Within r2SCAN+rVV10, enargite-type copper selenophosphate is found to have a ρ of 5.55 g/cc, a decomposition energy (negative if stable) of -20 meV atom⁻¹ and a cohesive energy (E_coh) of 3.54 eV/atom.
Na₂MgSnTe₄ (I4̄2m) was studied in r2SCAN+rVV10, where its mean atomic volume equals 30.6 Å3/atom.
Within r2SCAN, ScHf₅Si₄ (P4/m) is found to have a ρ of 9.65 g/cc, a decomposition energy (negative if stable) of 26 meV atom⁻¹, a cohesive energy (E_coh) of 6.30 eV/atom and a DOS(E_F) of 0.61 per eV per atom.
Ni₅O₄(AsO₄)₂ (C2/m) was studied in r2SCAN, where its ρ equals 5.27 g/cc, its decomposition energy (negative if stable) equals 39 meV atom⁻¹, its cohesive energy (E_coh) equals 4.47 eV/atom and its DOS(E_F) equals 0.24 per eV per atom.
The (001) surface of ordered Sn₀.₂₅Si₀.₇₅ (P4̄m2) was studied in r2SCAN (remark: may be polar), where its specific surface energy equals 1.06 J m-2.
Within r2SCAN, with independent particles, Pd₈Au₂Ge (P4/mmm) is found to have an Im(ñ) of the film at 193 nm of 1.53 and an index of refraction of the film at 193 nm of 1.18.
The (110) surface of Mn₅Co₆Al (Cmmm) was studied in r2SCAN, where its work function Φ equals 4.17 eV.
In₂HfS₃ (P2₁/m) was studied in AMSET (on r2SCAN's bands), where its electron drift mobility in the photodiode equals 65.2 cm²/(V s) and its hole mobility in the photodiode equals 57.9 cm²/(V s).
CaAg₂Ga (Pnma) was studied in r2SCAN, where its ρ equals 6.52 g/cc, its decomposition energy (negative if stable) equals 20 meV atom⁻¹, its cohesive energy (E_coh) equals 2.99 eV/atom and its DOS(E_F) equals 0.31 per eV per atom.
Within r2SCAN, Ir3Zn5 (Cmmm) is found to have a mean atomic volume of 13.6 Å3/atom.
Within r2SCAN, chalcopyrite cadmium silicon arsenide (I4̄2d) is found to have a formation energy from the elements of -0.20 eV/atom. Measurements on it find a formation enthalpy of -74.5 kJ/mol.
The (103) surface of Co₃Al₂Si (P4/mmm) was studied in r2SCAN, where its specific surface energy equals 2.07 J m-2.